Computed values

Ni (Fm3̄m), Br bound to a monovacancy, FM order, vacancy fraction at its equilibrium value, P_Br₂ = 1 bar, formation of compound phases not considered by RPBE (remark: not checked against measurements) → log₁₀ solubility of Br (Br/host atomic ratio) at 100 °C -41.3, log₁₀ solubility of Br (Br/host atomic ratio) at 400 °C -24.5, log₁₀ solubility of Br (Br/host atomic ratio) at 800 °C -16.7